DFT results

We ran HSE06 on Ca3AlAs3 (space group Pnma, No. 62) and found that its computed lowest direct bandgap is 1.35 eV.
We ran r²SCAN on zinc-blende BeSe (space group F-43m) and found that its computed lowest direct bandgap is 4.99 eV. As measured, it has a smallest direct gap of 5.5 eV (zincblende, direct gap at zone centre).
We ran HSE06 on Rb2CrO3 (space group Cmce) and found that its computed lowest direct bandgap is 3.30 eV.
We ran r2SCAN+rVV10 on MgCdSe2 (space group I-42d, No. 122) and found that its computed lowest direct bandgap is 2.09 eV.